AM05 predicts that Co_Au (site 4 of 4) in Au9CuIn2 (P4/mmm, tetragonal) (1 of 18 replaced) has a density of states within about 0.4 eV of the Fermi level of 0.433 states/eV per atom, a spin polarisation near the Fermi level of -25.99 % and a largest spin moment on one atom of 1.506 μB.

vdW-DF-cx+SOC gives a TiCrIrZn(110) slab (F-43m, cubic) (4.3-Å-thick slab) (remark: doubtful: it includes the strain energy of another functional's geometry) a surface energy of 2.38 J/m².

EAM (force field) gives CoPt6Ni5 (Cmmm) (remark: without LO-TO splitting) a highest zone-center phonon of 245 cm⁻¹.

DFT-LDA predicts that neutral V_Au (site 1 of 5) in ordered Ba0.5Ca0.5Au5 (Pmmm, orthorhombic) (24-atom simulation cell, with respect to the elemental phases) (remark: doubtful: it includes the strain energy of another functional's geometry) has a formation energy of 1.12 eV.

HISS gives a Pd2Cu(110) slab (I4/mmm, tetragonal) (9.6-Å-thick slab) a calculated band gap of 0.00 eV.

HSE gives neutral V_Ni (site 2 of 3) in PtNi5Al6 (Cmmm, orthorhombic) (supercell size: 36 atoms) a density of states within about 0.4 eV of the Fermi level of 0.298 states/eV per atom.

optB88-vdW gives neutral V_Ni (site 1 of 3) in CoPtNi3Al3 (Pm, monoclinic) (24-atom simulation cell, with respect to the elemental phases) (remark: doubtful: it includes the strain energy of another functional's geometry) a formation energy of 0.72 eV.

r2SCAN0 gives GaAlSbAs (P1, triclinic) (remark: doubtful) a median energy of the optical transitions of 5.149 eV.

GGA-PBEsol predicts that CaZn2Bi2 (P-3m1) has a density of states within about 0.2 eV of the Fermi level of 0.075 states/eV per atom.

r2SCAN+rVV10 predicts that the (110) surface of Zr4CoPd (P4/mcc) (9.1 Å film) has a density of states within about 0.2 eV of the Fermi level of 1.003 states/eV per atom.

HSE gives a neutral O interstitial in Bi2InO4F (C2/m) (24-atom cell) a calculated widest gap near the Fermi level of 3.450 eV and a calculated gap between filled and empty levels of 3.450 eV.

SevenNet-l3i5 (machine-learned potential) predicts that an YRhPdZn(110) slab (F-43m, cubic) (9.1-Å-thick slab) has a surface energy of 0.74 J/m².

HSE03 gives neutral V_Zn in SrMg4Zn (Pmma, orthorhombic) (supercell size: 48 atoms) a density of states within about 0.4 eV of the Fermi level of 0.440 states/eV per atom.

MACE-MPA-0 (machine-learned potential) gives Ir2CuAl4 (R-3m, rhombohedral) (remark: without LO-TO splitting) a highest zone-center phonon of 336 cm⁻¹.

SevenNet-l3i5 (machine-learned potential) gives a Li2PbGeSe4(100) slab (I-42m, tetragonal) (3.4-Å-thick slab) a surface energy of 0.31 J/m².

r²SCAN gives neutral V_Br in a sheet of scandium oxybromide (supercell size: 24 atoms) (remark: doubtful) an ionization energy of 4.54 eV.

WC gives a ScSeS(001) slab (C2/m, monoclinic) (10.1-Å-thick slab) a calculated smallest direct gap of 1.018 eV.

MACE-MPA-0 (machine-learned potential) predicts that Ta3WMn2 (P4/mmm) has a formation energy of -0.20 eV per atom.

r2SCAN+rVV10 gives the (110) surface of Zr2Zn3 (Fdd2) (7.7 Å film) a surface energy of 2.03 J/m².

r2SCAN+D4 predicts that Ga_Si in monoclinic Cu2SiS3 (1 of 6 replaced) (remark: doubtful: it includes the strain energy of another functional's geometry) has a substitution energy of -0.22 eV.

r²SCAN gives the (100) surface of stannite CuZn2InS4 (I-42m) (10.8 Å film) a mean distance to the nearest neighbour of 2.318 Å, a distance between the film's outermost nuclei of 10.71 Å and a shortest distance between two atoms of 2.158 Å.

HSE predicts that Ca2Pd2In3 (C2/m, monoclinic) (remark: doubtful: it includes the strain energy of another functional's geometry) has a formation energy of -0.74 eV per atom.

r²SCAN predicts that C substituting for N (next to 1 Hf and 5 Ti) in HfTi3N4 (I4/mmm) (1 in 16) has a density of states within about 0.4 eV of the Fermi level of 0.403 states/eV per atom.

r2SCAN+SOC gives neutral N_i in ordered W0.5Mo1.5N (P-4m2, tetragonal) (24-atom simulation cell, with respect to the elemental phases) (remark: doubtful: it includes the strain energy of another functional's geometry) a formation energy of -0.45 eV.